At the r2SCAN level, SrGe₂ (strontium digermanide) in P6/mmm, No. 191 shows a calculated band-gap energy of 0.0 eV. According to MACE-MPA-0 (machine-learned potential), Hg₂MgSe₃ in C2, No. 5 (remark: doubtful: it relaxed to a cell whose proportions differ from the given one's by over 8%) has a formation energy per atom of -0.5 eV per atom. According to r2SCAN, Ni2GeAl in P4/mmm (remark: doubtful: it includes the strain energy of another functional's geometry) has a formation energy per atom of -0.3 eV per atom. According to PBE, LiInO in P4/mmm, No. 123 has a formation energy per atom of -1.1 eV per atom. According to PBE, ordered W₀.₅Mo₀.₅Co₃ in P6̄m2, No. 187 has a volume of 12 Å³/atom. According to HSE06@PBE, rocksalt strontium monosulfide has a calculated band-gap energy of 3.6 eV. Experimentally, it has a band gap of 4.1 eV (298 K). According to PBEsol, B₄AsPSb₂ in R3m, No. 160 (m/n superlattice, m = 1, n = 1) has a CBM effective mass of 0.32 m_0. According to PBEsol, Al₃PAsSb in Cm, No. 8 has an Al–neighbour distance averaged over the 4 closest atoms of 2.501 Å. According to PBE, FeTeS in Pmn2₁, No. 31 (remark: doubtful: it includes the strain energy of another functional's geometry) has a formation energy per atom of -0.3 eV per atom. According to PBE+D3(BJ), WNbSe₂S₂ in P3m1, No. 156 (m/n superlattice, m = 4, n = 4) has a formation energy per atom of -0.9 eV per atom. According to LDA, Zr₃Hf₃C₂N₂ in R3, No. 146 (m/n superlattice, m = 1, n = 1) has a volume of 14 Å³/atom. At the r2SCAN level, Ni₃CoSi₈ in C2/m, No. 12 (remark: doubtful: it includes the strain energy of another functional's geometry) shows a formation energy per atom of -0.4 eV per atom. At the PBE level, ordered In₀.₅Al₀.₅As in R3m, No. 160 shows a hole effective mass (harmonic mean over directions) of 0.082 m_0. At the r2SCAN level, PtInNb₆ in Pm3̄, No. 200 (m/n superlattice, m = 1, n = 1) shows a mass density of 10.06 g/cm³, a mean nearest-neighbour distance of 2.630 Å, a unit-cell parameter a of 5.232 Å, a Pt–neighbour distance averaged over the 12 closest atoms of 2.906 Å and an In–neighbour distance averaged over the 12 closest atoms of 2.944 Å. At the PBE+D3(BJ) level, WS₂ (tungsten(IV) sulfide) in P6₃/mmc, No. 194 shows a bulk modulus B_0 of 66 GPa. In experiments on it, the bulk modulus is 61 GPa. At the PBEsol level, marcasite-type iron diselenide in Pnnm, No. 58 shows a mass density of 7.435 g/cm³, a mean nearest-neighbour distance of 2.330 Å, a unit-cell parameter a of 4.726 Å, a unit-cell parameter b of 5.694 Å, a cell length c of 3.549 Å and a Se–neighbour distance averaged over the 4 closest atoms of 2.395 Å. Measurements on it find a density of 7.2 g/cm³ (ferroselite, directly measured, natural mineral) and a = 4.8 Å (oP6, on the paper's own axes).